First-principles data

| Crystal | System | Method | Remark | Result |
|---|---|---|---|---|
| silanol-terminated SiO2 (α-cristobalite, (101) face) with 4.9 single ≡Si–OH sites per nm² | C atom (in C4H10AlO4; bonded to 3 H and C; one of 2 alike) of the adsorbed product of the step O-AlMe(OiPr)* + O3 → O-Al(OiPr)(CH2-OOOH)* (earlier: AlMe2(OiPr) monomer binds at O-H and loses Me as CH4), adsorption density 0.61 nm⁻² | PBEsol ΔSCF on r2SCAN+rVV10 geometries | its lab check passed, but had no case like this; the product may have lower forms | C 1s BE (vs. E_vac of the adsorbate-free surface, one-point calibration to experiment) 289.95 eV |
| pristine ruthenium (0001) substrate | C atom (bonded to H, 2 C and Hf, and to Ru of the surface) of intact adsorbed HfCp2Cl2, adsorption density 0.99 nm⁻² | RPBE ΔSCF on r2SCAN+rVV10 geometries | its lab check passed, but had no case like this; at best metastable, as a reacted form is lower | C 1s binding energy (referenced to the Fermi level, calibrated to one measured line) 284.60 eV |